DFT-r2SCAN gives neutral antisite Ge on the Ni sublattice (5-fold site) in lanthanum nickel iridium germanide La2Ni3IrGe4 (space group P4mm) (30-atom cell) a near-Fermi-level density of states (DOS, window half-width ≈ 0.4 eV) of 0.598 states/eV per atom.

DFT-r2SCAN predicts that a Cd-for-In substitution (site 4 of 4) in In2BAs3 (space group P3m1) (1 in 16) (remark: doubtful) has an energy of substitution of 0.6 eV.

mBEEF predicts that a neutral O monovacancy (site 5 of 6) in magnesium cadmium zinc oxide MgCdZn4O6 (space group Pm) (24-atom cell, from the pure elements) (remark: doubtful: it includes the strain energy of another functional's geometry) has an E_form of 4.8 eV.

DFT-r2SCAN predicts that a vanadium-for-Zn substitution in ZnAl2O4 spinel (1 in 8) has a net μ_spin per cell of 2.926 Bohr magnetons and a maximum local spin moment of 2.210 Bohr magnetons.

DFT-PBEsol gives WO3 (space group P212121) a lattice parameter along the a axis of 5.296 angstrom, a b-axis length of 5.346 angstrom and a c of 7.708 angstrom.

DFT-r2SCAN gives a neutral interstitial F atom in lithium barium phosphide LiBaP (space group P63/mmc) (24-atom cell, from the pure elements) an E_form of -3.9 eV.

DFT-PBEsol predicts that a (11-20) film of Sc4InAl (about 7 Å thick, with Ge for the outermost Al) has an E_vac − EF of 3.7 eV.

DFT-r2SCAN gives a Zn-for-Cd substitution (site 2 of 3) in Cd3PCl3 (space group Pm) (1 in 12) an energy of substitution of -0.1 eV.